GGA-PBEsol predicts that randomly located oxygen interstitial defects (O_i) in tetragonal zirconium trialuminide (No. 139) (tetragonal D0_23, ratio of defects to lattice sites 2.9:100) has a typical distance from O to the nearest O of 4.51 Å, a typical distance from O to the nearest Zr of 2.18 Å, a typical distance from O to the nearest Al of 1.83 Å, a typical distance from Zr to the nearest Zr of 3.97 Å, a typical distance from Zr to the nearest Al of 2.82 Å and a typical distance from Al to the nearest Al of 2.83 Å.
GGA-PBEsol gives randomly located oxygen interstitial defects (O_i) in hexagonal tantalum disilicide (No. 180) (5.8 defects per 100 lattice sites) (remark: the interstitials may not be on their most stable site) a typical distance from O to the nearest O of 3.69 Å, a typical distance from O to the nearest Ta of 2.07 Å, a typical distance from O to the nearest Si of 1.69 Å, a typical distance from Ta to the nearest Ta of 3.22 Å, a typical distance from Ta to the nearest Si of 2.59 Å and a typical distance from Si to the nearest Si of 2.54 Å.
GGA-PBEsol gives randomly located oxygen interstitial defects (O_i) in tetragonal niobium trialuminide (No. 139) (3.1 point defects per 100 sites of the D0₂₂ lattice) a typical distance from O to the nearest O of 5.64 Å, a typical distance from O to the nearest Nb of 2.17 Å, a typical distance from O to the nearest Al of 1.94 Å, a typical distance from Nb to the nearest Nb of 3.82 Å, a typical distance from Nb to the nearest Al of 2.70 Å and a typical distance from Al to the nearest Al of 2.70 Å.
GGA-PBEsol predicts that randomly located oxygen interstitial defects (O_i) in hexagonal palladium silicide (No. 189) (5.8 defects per 100 lattice sites) (remark: many defects may have changed form on relaxing; a cell changed shape, which a film might not allow) has a typical distance from O to the nearest O of 4.25 Å, a typical distance from O to the nearest Si of 1.72 Å, a typical distance from O to the nearest Pd of 2.27 Å, a typical distance from Si to the nearest Si of 3.33 Å, a typical distance from Si to the nearest Pd of 2.40 Å and a typical distance from Pd to the nearest Pd of 2.76 Å.
GGA-PBEsol predicts that random substitution of nitrogen by oxygen in tetragonal dimolybdenum nitride (No. 141) (19% of N sites, equivalent to 6.2 per 100 total lattice sites) (remark: the perfect host distorts too; even the perfect host changes shape in PBEsol, so it may not keep this structure) has a typical distance from O to the nearest O of 4.03 Å, a typical distance from O to the nearest N of 2.76 Å, a typical distance from O to the nearest Mo of 2.11 Å, a typical distance from N to the nearest N of 2.82 Å, a typical distance from N to the nearest Mo of 2.07 Å and a typical distance from Mo to the nearest Mo of 2.74 Å.
GGA-PBEsol predicts that amorphous Ir80O20 (melt-quenched) (remark: its elements have begun to separate, so it may depend on the cell's size; a learned potential made the glass) has a typical distance from O to the nearest O of 2.57 Å, a typical distance from O to the nearest Ir of 1.98 Å and a typical distance from Ir to the nearest Ir of 2.56 Å.
GGA-PBEsol gives randomly located oxygen interstitial defects (O_i) in tetragonal tungsten disilicide (No. 139) (12.2 defects per 100 lattice sites) a typical distance from O to the nearest O of 2.96 Å, a typical distance from O to the nearest W of 2.10 Å, a typical distance from O to the nearest Si of 1.78 Å, a typical distance from W to the nearest W of 3.09 Å, a typical distance from W to the nearest Si of 2.51 Å and a typical distance from Si to the nearest Si of 2.55 Å.
GGA-PBEsol gives random substitution of nitrogen by oxygen in cubic titanium nitride (No. 225) (24% of N sites, equivalent to 12.0 per 100 total lattice sites) a typical distance from O to the nearest O of 2.92 Å, a typical distance from O to the nearest N of 2.94 Å, a typical distance from O to the nearest Ti of 2.12 Å, a typical distance from N to the nearest N of 2.96 Å, a typical distance from N to the nearest Ti of 2.04 Å and a typical distance from Ti to the nearest Ti of 2.86 Å.